Calculated properties

When AsP3Se2Te2Zr4 (P1) is calculated with HSE06 hybrid DFT, the E_mix (ref. Zr2As2TeSe and Zr2P2TeSe, both Imm2) is 2.445 meV per atom.